DFT results

Crystal  Symmetry  Case  Theory  Remark  Result
AlBS3  #36  -  r2SCAN+rVV10  -  mass-specific isochoric heat capacity at 298 K 0.724 J/(g K)
stibnite Sb2S3  Pnma  -  HSE06 + spin-orbit coupling  -  undoped electrical conductivity over relaxation time along the a axis at 900 K 3.5e-05 ×10¹⁸ per Ω m s; intrinsic electrical conductivity in the b direction divided by the relaxation time at 900 K 0.00038 ×10¹⁸ per Ω m s; intrinsic c-axis conductivity per unit relaxation time (σc/τ) at T = 900 K 8.4e-05 ×10¹⁸ per Ω m s
stannite-type copper cobalt tin sulfide  -  at 600 K  r²SCAN  -  lattice contribution to the thermal conductivity along a within one grain of size 100 nm 2.6 W m-1 K-1; b-axis lattice thermal conductivity of a single 100 nm grain 2.6 W m-1 K-1; c-axis κph within one 100 nm crystallite 2.3 W m-1 K-1
WMoSe3S  #187  -  HSE06  -  high-frequency dielectric constant ε∞ 11.7; index of refraction 3.42; linear birefringence 1.364; sub-bandgap reflectance 0.300; electronic polarizability volume 22.3 Å³ per formula unit
intermetallic TiCoRuAl  #216  at 600 K  r²SCAN  -  cubic-to-harmonic force ratio in percent at classical thermal displacements 13; four-phonon percentage of the total scattering rate of heat-carrying phonons 9; percentage of κ_lat carried by phonon coherences 1
tetragonal molybdenum dioxide  -  -  r2SCAN+U  -  mean coefficient of linear thermal expansion at 1300 K 5.9 10⁻⁶/K
Tm(SeO3)F  #14  at 600 K  r²SCAN  -  cubic-to-harmonic force ratio in percent at classical thermal displacements 21; four-phonon percentage of the total scattering rate of heat-carrying phonons 13; percentage of κ_lat carried by phonon coherences 27
barium copper oxide Ba2Cu2O3  #12  conduction electrons  HSE06 + spin-orbit coupling  -  S at carrier concentration 1e+18 cm⁻³ and T = 300 K -606 μV/K; S at carrier concentration 1e+19 cm⁻³ and T = 300 K -412 μV/K; S at carrier concentration 1e+20 cm⁻³ and T = 300 K -251 μV/K; S at carrier concentration 1e+21 cm⁻³ and T = 300 K -127 μV/K
copper indium selenide CuIn5Se8  #111  -  r2SCAN+rVV10  -  √⟨u²⟩ per Cartesian component for Cu at 0 K 0.058 angstrom; √⟨u²⟩ per Cartesian component for In at 0 K 0.043 angstrom; √⟨u²⟩ per Cartesian component for Se at 0 K 0.046 angstrom
C38-type manganese aluminum germanide  -  at 600 K  r²SCAN  metallic, and in good metals electrons carry most of the heat; by PBEsol, their part is 17 W/(m K) at 300 K; the lattice part leaves out scattering by electrons, so may be too high  κ_lat 5.1 W m-1 K-1; κL (isotopically pure) 5.2 W m-1 K-1; lattice thermal conductivity at a grain size of 100 nm 3.7 W m-1 K-1; lattice thermal diffusivity 1.9 mm²/s; volumetric heat capacity at constant volume 2.72 MJ/(m³ K); anharmonic phonon linewidth as a percentage of phonon frequency (weighted by heat capacity) 2.4
ZnSnTeO6  P321  -  r²SCAN  signs depend on the cell's orientation  d11 1.2 pC/N; d14 -3.1 pC/N
aluminum molybdenum oxide AlMoO3  #11  -  r2SCAN+U  -  average second-order on-site IFC of Al atoms 366 N/m; average second-order on-site IFC of Mo atoms 355 N/m; average second-order on-site IFC of O atoms 257 N/m